Simulation summary

Formula & Symmetry & Case & Functional & Result \\
\hline
tetragonal ordered Mg₀.₂Hg₀.₈O & I4/m & - & PBEsol & DOS within ~0.2 eV of EF 0.314 states/eV per atom; elastic stiffness coefficient c11 108.1 GPa; elastic stiffness coefficient c12 86.18 GPa; elastic stiffness coefficient c13 116.0 GPa; elastic stiffness coefficient c33 175.7 GPa; elastic stiffness coefficient c44 30.80 GPa \\
tetragonal LiAgZnBr₄ & I4̄ & - & optB88-vdW & K0 19 GPa \\
orthorhombic TiTaGaAl & Pmmm & - & HISS & K0 155 GPa \\
tetragonal Ga₃B₄P₇ & I4̄m2 & at 3 gigapascals & LDA & mean atomic volume 14.3 Å3/atom \\